Simulation summary

Calculations on B2NP (No. 115) (uniaxially strained by -1% along [001]) with HSE03 yield a calculated electronic band gap of 1.1 eV.

Calculations on Ba3STe2 (No. 139) with DFT (r2SCAN) yield a density of 4.777 g/cm3, a nearest-neighbor distance averaged over all atoms of 3.334 Å, a lattice parameter a of 4.872 Å, a c-axis lattice parameter of 20.48 Å and a mean Ba-site bond distance (CN = 6) of 3.437 Å.